Computed values

Task: estimate the PET-OMat-S (machine-learned potential) result for a substitutional Al impurity at the Si site (Al_Si) in GeSiC3 (space group R-3m) (substitution level 1/8).
Answer: substitution energy E_sub 0.94 eV

Q: What does r²SCAN+rVV10 give for the (1 1 0) surface plane of YFeF6 (space group Fm-3m) (film thickness 8.7 Å)?
A: The magnetic moment per atom is 0.61 Bohr magnetons per atom.

Q: What does WC give for a substitutional vanadium impurity at the Si site in monoclinic Cu2SiS3 (space group Cc) (doped with 25% vanadium)?
A: The total spin magnetic moment of the cell is 1 μ_B and the max. atomic spin moment ms is 0.923 μ_B.

Task: estimate the r²SCAN+rVV10 result for Mg3IrCu2 (space group P-3m1).
Answer: density of states within about 0.4 eV of the Fermi energy 0.321 states/eV per atom